DFT results

[HSE06 ΔSCF on r²SCAN geometries] orthorhombic Si2N2O (Cmc21, orthorhombic), Cu_{Si} center, charge -3, atom: Si with 1 O at 1.55 Å and 3 N at 1.77 to 1.78 Å, 3.1 Å from the defect (remark: such values missed their lab check; the frozen core may make Si's shifts 10 to 20% too large): Si 2p BE shift vs. pristine crystal = -2.83 eV